Computed values

| formula | system | functional | remark | shift of the vacuum level from the unmodified surface (against the potential deep in the slab) [eV] |
|---|---|---|---|---|
| initially bare amorphous HfO<sub>2</sub> surface at an adsorbed HCl coverage of 5.0 nm⁻² | 1.20 nm² cell | RPBE//r2SCAN+rVV10 | a rebuilt layer, which a real surface needn't reach; one patch of a glass that a learned potential made | 0.38 |
| hydroxylated bixbyite In2O3(111), with 3.4 bridging OH per nm², after adsorbing 3.4 HCl per nm² | 1.78 nm² cell | r2SCAN+rVV10 | a rebuilt layer, which a real surface needn't reach | 1.56 |
| NH<sub>2</sub>/NH-bearing a-Si<sub>3</sub>N<sub>4</sub> + 0.9 HCl(ads)/nm² in a rearranged geometry | 1.16 nm² cell | HSE06//r2SCAN+rVV10 | a rebuilt layer, which a real surface needn't reach; one patch of a glass that a learned potential made | -0.03 |
| Si(110), with one H on each top Si atom, after replacing 4.8 H per nm² by Br | 1.25 nm² cell | HSE06//r2SCAN+rVV10 | r2SCAN+rVV10 missed its lab check on level shifts | 0.77 |
| Br-substituted m-ZrO<sub>2</sub>(-111), initially bare, with 1.5 O per nm² removed and 2 Br added for each | 1.33 nm² cell | r2SCAN+rVV10 | - | 0.77 |
| TiO<sub>2</sub>(110) (rutile, initially clean) + 1.7 HF(ads) per nm² | 1.15 nm² cell | RPBE//r2SCAN+rVV10 | a rebuilt layer, which a real surface needn't reach; sensitive to the slab's thickness | 0.04 |
| initially bare wurtzite ZnO(10-10) with 1.5 O per 100 Å² each replaced by 2 F | 1.34 nm² cell | rev-vdW-DF2//r2SCAN+rVV10 | - | 0.42 |
| OH-bearing a-Al<sub>2</sub>O<sub>3</sub> + 1.8 HF(ads)/nm² in a rearranged geometry | 1.11 nm² cell | RPBE//r2SCAN+rVV10 | a rebuilt layer, which a real surface needn't reach; one patch of a glass that a learned potential made | -0.02 |
| initially bare AlN(10-10), after replacing 4.3 N per nm² by 3 Cl each | 0.93 nm² cell | RPBE//r2SCAN+rVV10 | a rebuilt layer, which a real surface needn't reach | 1.96 |